Computed values

interstitial hydrogen near the interface of a HfO₂ layer on Ga-terminated GaAs(001), 2.5 Å into the GaAs from interface 2, the lower cation-terminated (001) face of GaAs against HfO2, bonded to 1 As at charge +1, bonded to 1 Ga at charge -1; DFT-HSE06 (remark: one site in one model; a metastable level; this method missed its lab check); thermodynamic charge transition level ε(+1/0) referenced to the GaAs valence band maximum: 1.21 eV; conduction band minimum of GaAs minus the (+1/0) charge transition level: 0.04 eV; defect level (+1/0) above EV of a-HfO₂: 3.42 eV; separation between the amorphous HfO₂ conduction-band edge and the +1/0 trap level, EC − Et: 2.13 eV